When intermetallic La2AcTl (P42/mmc) is calculated with r2SCAN+rVV10, the ΔEf is -0.28 eV atom⁻¹.
We ran r²SCAN on V2FeH2 (I4/mmm) and found that its ΔEf is -0.15 eV atom⁻¹.
When RhPt4SnP (rhodium platinum tin phosphide) (P4/mmm) is calculated with GGA-PBEsol, the ΔEf is -0.45 eV atom⁻¹.
We ran r2SCAN+rVV10 on In2Se2Te (R3m) and found that its ΔEf is -0.57 eV atom⁻¹.
When cubic antiperovskite HLi3S is calculated with r2SCAN+D4, the ΔEf is -1.05 eV atom⁻¹.
We ran r²SCAN on RaBaAu (R3m) and found that its ΔEf is -0.54 eV atom⁻¹.
We ran r2SCAN+rVV10 on ClI (Cmcm) and found that its ΔEf is -0.23 eV atom⁻¹. Experimentally, ClI (P21/c) has a formation enthalpy of -8.4 kcal/mol, or -0.182 eV/atom (298 K).
We ran r²SCAN on CaGdFeH6 (calcium gadolinium iron hydride) (F-43m) and found that its ΔEf is -0.55 eV atom⁻¹.